DFT results

crystal & case & theory & remark & result \\
\hline
amorphous phase of In-Ga-Zn-O with 1:2:1 cation stoichiometry & O atom (neighbours Ga at 1.82 Å (which has 4 O), Ga at 1.86 Å (4 O), In at 2.42 Å (5 O); 2.65 Å from the defect) at an O vacancy holding one H (charge -1; as H on metal; the missing O was bonded to 2 In, 1 Ga and 1 Zn; nearest metals Zn at 1.9 Å, In at 2.3 Å, In at 2.3 Å, Ga at 2.5 Å and In at 3.4 Å) & r²SCAN ΔSCF & not checked against measurements; a learned potential made the glass; it may ionize in a larger cell; metals trap two of the electrons, and in HSE06 such forms are almost never as stable as charge +1; without the cell's charged background, about 0.2 eV higher per unit of positive charge & O 1s XPS binding energy shift vs. the mean over O atoms in the defect-free film -0.38 eV \\
cyclic fragment cyclo[CH(SiI$_{3}$)CHCHCHCH] adsorbed at the Si/Ti-terminated (131) facet of C54-TiSi$_{2}$, with a < b < c & - & optB88-vdW//rev-vdW-DF2 & the same calculation in rev-vdW-DF2 missed its lab check; some starts fell apart, so it may be short-lived & adsorption energy E$_{ads}$ (negative = bound) -2.41 eV; formation energy relative to HI(g), SiH$_{4}$(g), CH$_{4}$(g) and H$_{2}$(g) 1.31 eV \\